Computed values

We ran RPBE on Σ5 (310)[001] symmetric tilt grain boundary of Cu3Au-type Al₃Sc with substitutional Ni on Al sites (areal solute density 0.95 atoms/nm²) (remark: not checked against measurements) and found that its lowest segregation energy relative to the same kind of site in bulk Al₃Sc (negative if bound) is -0.98 eV.
We ran HSE06 on r2SCAN geometries on Ga-doped diamond (Fd-3m) with [Ga] = 5.5×10²¹ cm⁻³ (3.12 at.% on C sites) (neutral dopants on a regular lattice, r2SCAN cell of the dopant-free crystal, SOC off) (remark: not checked against measurements; its carriers are neither clearly free nor bound) and found that its change in CBM energy due to doping, with the host atom cores as reference is 0.232 eV, its conduction-band-edge spectral weight after doping is 89 % and its percentage contribution of gallium to the conduction band minimum (CBM) is 6.4 %.
We ran ωB97M-V//r2SCAN+rVV10 on the ligand transfer O* + TaF5 → O-TaF4* + F*, which hands F to a top Hf atom (originally bonded to 6 O) on bare monoclinic HfO2(-111) (1.31 nm² cell) (remark: not checked against measurements; a higher saddle may lie on the way) and found that its energy barrier from the adsorbed state is 0.64 eV, its transition-state energy vs. reactants at infinite separation is -3.03 eV and its energy barrier for the back reaction is 0.40 eV.
We ran LAK on r2SCAN geometries on an O atom (bonded to 3 Ga and 1 Zn; 3.05 Å from the defect) at an O vacancy (charge 0; the missing O was bonded to 2 Ga and 1 Zn; nearest metals Ga at 1.4 Å, Ga at 1.5 Å, Zn at 2.1 Å, Zn at 3.1 Å and Ga at 3.1 Å) in amorphous Ga-Zn oxide (Ga:Zn = 2:1) (remark: such values missed their lab check; a learned potential made the glass) and found that its electric quadrupole coupling constant C_Q of the O-17 nucleus is -2.88 MHz.
When sulfur hopping between interstitial positions in Ti₅Si₃ (pentatitanium trisilicide) in P6₃/mcm (in the (001) plane, where transport is slowest) is calculated with RPBE + harmonic transition-state theory on rescaled r2SCAN geometries and vibrations (remark: not checked against measurements; a lower path may have been missed), the log10 diffusivity (m²/s, T = 100 °C) is -82.3, the log10 diffusivity (m²/s, T = 400 °C) is -47.8, the log10 diffusivity (m²/s, T = 800 °C) is -31.8, the effective activation energy of diffusivity, −kB d(ln D)/d(1/T), at 400 °C is 5.74 eV and the common logarithm of the diffusion frequency factor D₀ in m²/s at 400 °C is -4.8.
We ran harmonic transition-state theory on optB88-vdW//rev-vdW-DF2 on the reaction Ru(PhEt)(chd)* + O* → Ru(chd)* + cyclo[C(CH2CH3)(O)CHCHCHCHCH]* on Ru(0001) precovered with 5.0 O per nm² (1.59 nm² cell, PhEt: ethylbenzene, chd: 1,3-cyclohexadiene) (remark: the same calculation in rev-vdW-DF2 missed its lab check on clean surfaces' barriers; only an estimate, as no saddle converged; may be too fast, as any rise to the separated fragments isn't counted) and found that its log10 of the forward rate constant in s⁻¹ at 200 °C, per site at unit coverages is -8.6, its log10 of the forward rate constant in s⁻¹ at 300 °C, per site at unit coverages is -4.7 and its log10 of the forward rate constant in s⁻¹ at 400 °C, per site at unit coverages is -1.9.
We ran r2SCAN on r2SCAN+rVV10 geometries on the adsorbed product of the step H2 → H* + H* (H2 dissociates at a bond to H) on clean Al(111) (surface concentration Γ = 0.91 nm⁻²) (remark: the product may have lower forms) and found that its work function of the adsorbate-covered surface is 4.25 eV.
When the Cuᵢ–C_O complex in corundum (aluminium oxide) (charge -1, atom: Cu with 1 C at 1.89 Å, 5 O at 2.02 to 2.32 Å and 2 Al at 2.16 to 2.21 Å, part of the defect) is calculated with r2SCAN, the net Bader charge on Cu in the ground state is 0.34 e.
When the elementary step CH₂F₂* + * → CHF₂* + H* on Rh(100) is calculated with optB88-vdW//rev-vdW-DF2 (remark: not checked against measurements), the energy change of the surface reaction, each species adsorbed on its own is -0.25 eV.
We ran optB88-vdW//rev-vdW-DF2 on the reaction SiH3N(CH3)2* → N(CH3)2* + SiH3* on Si-terminated PtSi(011) (axes b < a < c) precovered with 3.8 PF3 per nm² (supercell area of 1.58 nm²) (remark: the same calculation in rev-vdW-DF2 missed its lab check on clean surfaces' barriers; the barrier may be far too high, as the path may not begin at the reactant's lowest pose; counts from the reactant's rearranged layer; the top may be too high, as its layer is in a higher form than the reactant's; any barrier to entering the layer is left out) and found that its saddle-point energy with respect to the gaseous reactant is -0.31 eV.
We ran r2SCAN+rVV10 on an unsupported ultrathin film of rutile-phase TiO₂ (P42/mnm) consisting of 6 cation planes parallel to (110) (2×1 cell with bare faces: 1 Hf substituted for Ti, 38 Å² cell, dopant layer = outermost cation layer) (remark: not checked against measurements; the k-mesh can miss a band edge) and found that its ionization energy (IE) on the side nearer the dopant atoms is 7.85 eV, its ionization potential on the side away from the dopants is 7.64 eV, its depth of the conduction band minimum below the vacuum level of the face near the dopants is 5.49 eV, its electron affinity Eea of the film face away from the dopants is 5.27 eV and its theoretical Eg (counting any surface states) is 2.36 eV.
We ran harmonic transition-state theory on r2SCAN+rVV10//rev-vdW-DF2 on the WSi₂(112) surface reaction WO₂Cl₂* → WO₂Cl* + Cl* (tetragonal structure, Si-terminated slab, 8.0 at./nm² of preadsorbed Cl) (supercell area of 1.24 nm²) (remark: the same calculation in rev-vdW-DF2 missed its lab check on clean surfaces' barriers; the surface itself rearranges; the layer rearranges into a higher form than its reference, and a lower one may exist; an adsorbed state may be short-lived; the layer has a lower arrangement that the search missed; the saddle has no imaginary mode on a rigid slab; may include a further rebuilding of the surface; may be too fast, as any rise to the separated fragments isn't counted) and found that its lg(k_fwd/s⁻¹) at 200 °C is 10.5, its lg(k_fwd/s⁻¹) at 300 °C is 10.8 and its lg(k_fwd/s⁻¹) at 400 °C is 11.1.
When gaseous WSCl2 (name: dichlorosulfidotungsten) is calculated with G0W0@ωB97X-D3(BJ)//ωB97X-D3(BJ) (remark: not checked against measurements; a ground state's spin is unsure), the BE of occupied level 13 (levels counted from the highest, degeneracies grouped) is 25.1 eV.
When S_C associated with H near the interface of SiO₂ on 4H-SiC(112̄0) (interface 1, depth 2.2 Å on the 4H-SiC side) is calculated with HISS (remark: one site in one model; the same calculation in HSE06 missed its lab check), the +1/-1 CTL referenced to the 4H-SiC VBM is 3.30 eV.
When a free-standing (112) film of 8 cation layers cut from tetragonal (P42/nmc) Hf0.5Zr0.5O2 (indexed on a 3.6 × 3.6 × 5.2 Å cell, Hf and Zr in alternate planes, with 2 × (O replaced by 2 F) on each face per 37 Å² cell) is calculated with PBEsol on r2SCAN+rVV10 geometries (remark: not checked against measurements; it may have no barrier to the lower form; only metastable), the γ_surf (mean of both faces, relative to the crystal and free HF and H2O at 0 K) is -0.55 J m⁻², the E − E_ref (ref.: bulk monoclinic P21/c with isolated HF and H₂O at 0 K) is -50.5 meV per cation and the absolute value of the vacuum-level discontinuity across the film is 0.01 eV.
We ran r2SCAN on Ge segregated to the coincidence interface between Ru(0001) and Si-terminated 3C-SiC(111) (one solute per 0.76 nm² of interface, lattice-matched at 4:3 surface cells with a 30° twist, mismatch strain of 1.4% and 1.4% taken up by SiC) (remark: this method missed its lab check; an idealized interface, with no sites tried inside the SiC) and found that its ΔW_sep per solute atom (Rice-Wang), solute on the Ru fracture surface, negative for embrittlement is -1.00 eV and its change in work of separation per unit area (solute on the Ru fracture surface) is -0.21 J m⁻².
We ran HISS on a Ni_Hf center in hafnon (hafnium orthosilicate) (total magnetic moment 3 μB for q = +1 and 2 μB for q = 0) (remark: such barriers missed their lab check, and real ones can be far lower) and found that its ΔEb for hole capture, q = 0 (classical, from potential energy curves along the configuration coordinate) is 0.01 eV and its Marcus barrier for hole capture in charge state 0 is 0.01 eV.
We ran PBEsol on diffusive transport of aluminum along the Σ3[11̄0](112) symmetric tilt GB in iridium (fcc) (remark: the same calculation in r2SCAN missed its lab check) and found that its E_segr vs the solute in its ground-state site in bulk Ir (<0 = bound) is -0.09 eV.
When a C atom (in C4H12N2Sn; bonded to 3 H and N; C-N 1.47 Å; one of 2 alike) of reacted Sn(NMe2)4 (split into C4H12N2Sn (on Al and N), C2H6N (on Al and N) and C2H6N (on Al)) on bare AlN(10-10) (coverage 0.59 per nm²) is calculated with HSE06 ΔSCF on r2SCAN+rVV10 geometries (remark: its lab check passed, but had no case like this; other products may be lower), the C 1s core ionization energy (relative to the vacuum level of the surface with no adsorbate, calibrated using one experimental peak) is 290.28 eV.
When the gas-phase ligand exchange Ir(cod)Cp + Al(CH3)3 → Ir(CH3)(cod) + Al(CH3)2Cp (cod: 1,5-cyclooctadiene) is calculated with transition-state theory with Eckart tunneling on PBE0-D3(BJ)//ωB97X-D3(BJ) (remark: not checked against measurements; in ωB97M-V at 300 °C it's limited by the products' separation, so only an upper bound; part of the path wasn't followed, so the barrier may be higher), the log10(k∞/cm³ molecule⁻¹ s⁻¹) at 100 °C is -32.3, the log10(k∞/cm³ molecule⁻¹ s⁻¹) at 200 °C is -27.2, the log10(k∞/cm³ molecule⁻¹ s⁻¹) at 300 °C is -23.8 and the log10(k∞/cm³ molecule⁻¹ s⁻¹) at 400 °C is -21.5.
We ran PBEsol + Landauer transport on molybdenum at a Σ5 coincidence-site-lattice symmetric tilt boundary in fcc Cu, (210) plane and [001] tilt axis (substitutional at Cu site, 3.5 solute atoms/nm²) (remark: the same calculation in r2SCAN missed its lab check on pure metals' clean boundaries; what a magnetic solute adds depends strongly on the functional; the functionals differ on the solute's moment; may not be converged; its magnetic state is unsure) and found that its spin-up specific resistance is 1.54 fΩ m² and its spin-down specific resistance is 1.54 fΩ m².
When a Ga_Ti center in cubic strontium titanium oxide in Pm3̄m is calculated with DD-RSH-CAM, the Δr(Ga) from the lattice site, q = +1 is 0.21 angstrom.
We ran r2SCAN+rVV10//rev-vdW-DF2 on the reaction NH₃* → NH₂* + H* on Ru/Si-terminated CsCl-type RuSi(110) precovered with 6.2 N per nm² (supercell area of 0.97 nm²) (remark: the same calculation in rev-vdW-DF2 missed its lab check on clean surfaces' barriers; the surface itself rearranges; an adsorbed state may be short-lived) and found that its activation energy of the reverse reaction from the separately adsorbed products is 0.95 eV.
When an O atom (bonded to H and C, and to Ti of the surface; donating an H bond to F) of intact adsorbed acetylacetone (enol) on fluorinated anatase TiO2(101), with 5.2 terminal F and 5.2 bridging F per nm² (coverage 0.86 per nm²) is calculated with r2SCAN ΔSCF on r2SCAN+rVV10 geometries (remark: its lab check passed, but had no case like this; a bond of the surface opens), the O 1s core ionization energy (relative to the vacuum level of the surface with no adsorbate, calibrated using one experimental peak) is 540.57 eV, the oxygen 1s core-electron binding energy shift (ΔCEBE) from the same level in the substrate is 3.23 eV, the O 1s initial-state shift vs. the substrate line is 1.46 eV and the relaxation contribution to the O 1s chemical shift with respect to the substrate peak is 1.77 eV.